| Compound | Symmetry | Method | Result |
|---|---|---|---|
| monoclinic intermetallic Ba12RhPd5 | #12 | r²SCAN+rVV10 | Bader volume averaged over Ba sites 45.2 Å^3; Bader volume averaged over Rh sites 41.2 Å^3; Bader volume averaged over Pd sites 42.7 Å^3 |
| PuCu6Al6 | Immm | r2SCAN | Bader volume averaged over Pu sites 20.8 Å^3; Bader volume averaged over Cu sites 16.0 Å^3; Bader volume averaged over Al sites 11.7 Å^3 |
| orthorhombic intermetallic Ca2LaZn2 | #63 | r2SCAN | Bader volume averaged over Ca sites 20.1 Å^3; Bader volume averaged over La sites 36.1 Å^3; Bader volume averaged over Zn sites 33.2 Å^3 |
| orthorhombic intermetallic Ca3Au9Al2 | #71 | r2SCAN | Bader volume averaged over Ca sites 13.4 Å^3; Bader volume averaged over Au sites 25.4 Å^3; Bader volume averaged over Al sites 8.7 Å^3 |